Simulation summary

Mo<sub>2</sub>CuRh in I4/mmm, on the lattice of Mo2IrRh
functional: optPBE-vdW
density of states within about 0.2 eV of the Fermi level: 1.353 states/eV per atom
mean Fermi velocity: 2.793 10⁵ m/s

TaFeCoSi in F-43m
functional: WC
density of states within about 0.2 eV of the Fermi level: 0.270 states/eV per atom
mean Fermi velocity: 2.635 10⁵ m/s
spin polarisation near the Fermi level: 91.12 %
largest spin moment on one atom: 1.078 μB

TiNbVBi in I4/mmm, +1% biaxial strain in the (100) plane
functional: DFT-r2SCAN
density of states within about 0.2 eV of the Fermi level: 0.707 states/eV per atom
energy relative to the unstrained cell: 2.503 meV/atom
mean in-plane stress, positive in tension: 2.219 GPa

CoAuP in P4/nmm
functional: WC
density of states within about 0.2 eV of the Fermi level: 1.009 states/eV per atom

V3Se2 in I4/mmm, on the lattice of V3Te2
functional: vdW-DF3-opt2
density of states within about 0.2 eV of the Fermi level: 0.827 states/eV per atom

AlB<sub>4</sub>P<sub>5</sub> in R3m
functional: DFT-r2SCAN
density of states within about 0.2 eV of the Fermi level: 0.057 states/eV per atom

NiAs-type AlAs in P63/mmc, +2.4% biaxial strain in the (0001) plane
functional: DFT-PBEsol
density of states within about 0.2 eV of the Fermi level: 0.172 states/eV per atom
mean Fermi velocity: 7.417 10⁵ m/s
energy relative to the unstrained cell: 8.362 meV/atom
mean in-plane stress, positive in tension: 3.518 GPa

TaAlAg4 in F-43m
functional: HISS
density of states within about 0.2 eV of the Fermi level: 0.909 states/eV per atom

TiSn<sub>2</sub> in I4/mcm
functional: DFT-PBEsol
density of states within about 0.2 eV of the Fermi level: 0.773 states/eV per atom

FePd<sub>2</sub>Cu in P4/mmm, +1.5% uniaxial strain along [001]
functional: PBEsol+SOC
density of states within about 0.2 eV of the Fermi level: 0.708 states/eV per atom
largest spin moment on one atom: 3.003 μB
largest orbital moment on one atom, in size: 0.073 μB

TiTaMo2 in Pmmm
functional: DFT-HSE06
density of states within about 0.2 eV of the Fermi level: 0.942 states/eV per atom
mean Fermi velocity: 5.408 10⁵ m/s
shear modulus (Hill average): 57.62 GPa
Young's modulus (Hill average): 158.7 GPa
Poisson's ratio (Hill average): 0.377
longitudinal speed of sound in a polycrystal: 5.196 km/s

Cu<sub>2</sub>TiP<sub>2</sub> in P-3m1, on the lattice of Cu2HfP2
functional: TPSS
density of states within about 0.2 eV of the Fermi level: 0.233 states/eV per atom

YPt5 in F-43m
functional: r2SCAN+SOC
density of states within about 0.2 eV of the Fermi level: 0.808 states/eV per atom

SrZrCo<sub>2</sub> in P4/mmm, on the lattice of CaZrCo2
functional: DFT-HSE06
density of states within about 0.2 eV of the Fermi level: 0.596 states/eV per atom
spin polarisation near the Fermi level: -22.17 %
largest spin moment on one atom: 1.693 μB

ZrPdIn in Cmcm
functional: DFT-r2SCAN
density of states within about 0.2 eV of the Fermi level: 0.587 states/eV per atom
Drude plasma energy (mean over directions): 3.749 eV
resistivity times mean free path, ρλ (mean over directions): 15.77 10⁻¹⁶ Ω m²

Mo<sub>4</sub>InGeC<sub>2</sub> in P-6m2
functional: r2SCAN+SOC
density of states within about 0.2 eV of the Fermi level: 0.512 states/eV per atom

CoTaO3 (cobalt tantalum oxide) in R-3, constrained to the CoVO3 lattice
functional: BLYP
density of states within about 0.2 eV of the Fermi level: 0.496 states/eV per atom
spin polarisation near the Fermi level: -97.58 %
largest spin moment on one atom: 1.853 μB

TiPdZnAl in F-43m
functional: rev-vdW-DF2
density of states within about 0.2 eV of the Fermi level: 0.515 states/eV per atom
mean Fermi velocity: 3.922 10⁵ m/s

Sr<sub>2</sub>Ag<sub>3</sub>Al in Cm
functional: DFT-PBEsol
density of states within about 0.2 eV of the Fermi level: 0.614 states/eV per atom
shear modulus (Hill average): 18.69 GPa
Young's modulus (Hill average): 49.72 GPa
Drude plasma energy (mean over directions): 3.351 eV
resistivity times mean free path, ρλ (mean over directions): 19.90 10⁻¹⁶ Ω m²
Poisson's ratio (Hill average): 0.330

Zn<sub>2</sub>RhCu in P4mm
functional: DFT (LDA)
density of states within about 0.2 eV of the Fermi level: 0.435 states/eV per atom
mean Fermi velocity: 5.182 10⁵ m/s

GdTeSe2O in P4/nmm, +2.4% shear strain between [100] and [001]
functional: DFT-HSE06
density of states within about 0.2 eV of the Fermi level: 0.113 states/eV per atom
spin polarisation near the Fermi level: 0.21 %
largest spin moment on one atom: 6.943 μB
energy relative to the unstrained cell: 0.772 meV/atom
shear stress: 0.450 GPa

MgPdGa in P-6m2
functional: WC
density of states within about 0.2 eV of the Fermi level: 0.276 states/eV per atom
mean Fermi velocity: 9.097 10⁵ m/s

ordered PdIn<sub>0.5</sub>Ga<sub>0.5</sub> in P4/mmm
functional: vdW-DF-cx
remark: doubtful
density of states within about 0.2 eV of the Fermi level: 0.415 states/eV per atom
mean Fermi velocity: 6.867 10⁵ m/s

Pd<sub>5</sub>Sn in R32
functional: mBEEF
density of states within about 0.2 eV of the Fermi level: 0.615 states/eV per atom